DFT results

r²SCAN+rVV10 predicts that Pd(001)/PbWO$_4$(101) has a spacing of 2.07 Å. r²SCAN+rVV10 with HSE06 band edges gives the tetragonal MgAs$_4$(100)/C-type Gd$_2$O$_3$(110) heterojunction (remark: 4f levels left out) a valence offset (film less substrate) of 2.62 eV and a conduction offset (film less substrate) of -1.37 eV. a dielectric-dependent hybrid + spin-orbit coupling predicts that K0.5Ag0.5Nb0.5Sb0.5O3/KNbO3 on KNbO3(001) (remark: this method failed a lab check: barrier for electrons) has an electron barrier from the first layer into the second of -1.127 eV. r²SCAN+rVV10 with dielectric-dependent hybrid r²SCAN band edges predicts that F-43m GaSb(110) on P-4m2 AlInAs2(112) [zincblende (110)], fit 2 (remark: not checked against measurements) has a valence offset (film less substrate) of 0.93 eV and a conduction offset (film less substrate) of -0.09 eV. r²SCAN predicts that Pd on diamond(001) has an interface energy of 3.72 J/m². r²SCAN+rVV10 predicts that cubic PbSe(111) on a hexagonal MoSe$_2$(0001) substrate has a work of separation of 0.27 J/m², a shortest distance across of 3.33 Å and an interface dipole of -0.17 eV. r²SCAN+rVV10 predicts that trigonal Sc$_2$C(01$\bar{1}$1) on a B2 HoMg(110) substrate has a work of separation of 2.03 J/m², a shortest distance across of 2.31 Å and a contact potential of -0.55 eV. r²SCAN gives Hf$_2$Au on a ZnTe(110) substrate an interface energy of 0.62 J/m². r²SCAN+rVV10 predicts that orthorhombic Ca$_2$Ge(100) on an orthorhombic Na$_2$PtO$_2$(001) substrate has a work of separation of 1.41 J/m², a shortest distance across of 2.20 Å and an interface dipole of 1.35 eV. HSE06 + spin-orbit coupling predicts that the In$_{0.125}$Ga$_{0.875}$P/AlAs$_{0.1875}$P$_{0.8125}$ heterojunction grown on AlAs$_{0.1875}$P$_{0.8125}$(001) has an electron barrier from the first layer into the second of -0.510 eV, a hole barrier from the first layer into the second of 0.485 eV, a calculated first layer's gap of 2.171 eV and a calculated second layer's gap of 2.146 eV. r²SCAN+rVV10 with HSE06 band edges predicts that P4/nmm PbBrF(001) on P63/mmc BN(0001) has a valence offset (film less substrate) of -0.82 eV. r²SCAN with HSE06 band edges gives CoAs on Si(001) (remark: this method failed its lab check) an electron barrier of 0.64 eV and a hole barrier of 0.48 eV. r²SCAN predicts that Mo on an AlP(110) substrate has an interface energy of 1.41 J/m². r²SCAN+rVV10 predicts that cubic SrTiO$_3$(100) on a tetragonal Ba$_2$ZrO$_4$(001) substrate has a work of separation of 1.21 J/m² and a shortest distance across of 1.86 Å. r²SCAN predicts that amorphous InTaO4 on Si (remark: a learned potential made the glass; this method failed its lab check) has an insulator density of 7.281 g/cm³ and an insulator's optical permittivity of 4.135. r²SCAN+rVV10 with HSE06 band edges predicts that the thortveitite-type Lu$_2$Si$_2$O$_7$(110)/tetragonal GeO$_2$(100) heterojunction has a valence offset (film less substrate) of 0.87 eV and a conduction offset (film less substrate) of 3.84 eV. r²SCAN with HSE06 band edges predicts that V on AlN(0001) (remark: this method failed its lab check) has an electron barrier of 2.82 eV and a hole barrier of 2.79 eV. r²SCAN gives CaAg on Ge(001) an interface energy of -0.90 J/m². r²SCAN+rVV10 with HSE06 band edges gives a rhombohedral Bi$_4$Se$_3$(0001)/TiO$_2$(101) [I4$_1$/amd] Schottky contact (remark: this method failed a lab check: a barrier's change between two metals on one substrate) an electron barrier of 0.23 eV and a hole barrier of 3.36 eV. r²SCAN+rVV10 predicts that monoclinic MoO$_2$(010) on an orthorhombic BeSiN$_2$(100) substrate has a shortest distance across of 1.62 Å and an interface dipole of 0.36 eV. r²SCAN+rVV10 predicts that tetragonal NbAs(101) on a tetragonal La$_2$O$_2$Te(103) substrate (remark: this method failed a lab check: work of separation) has a work of separation of 1.07 J/m². r²SCAN+rVV10 gives tetragonal CuMnAs(100) on an orthorhombic AgCu$_2$PS$_4$(010) substrate a shortest distance across of 2.30 Å and an interface dipole of -0.70 eV. r²SCAN+rVV10 predicts that monoclinic TaON(100) on a rhombohedral Bi$_2$Se$_3$(0001) substrate has a work of separation of 0.30 J/m², a shortest distance across of 2.85 Å and an interface dipole of 0.30 eV. r²SCAN+rVV10 gives rutile RuO$_2$(101) on a hexagonal CaIn$_2$P$_2$(0001) substrate (remark: this method failed a lab check: work of separation) a work of separation of 1.86 J/m².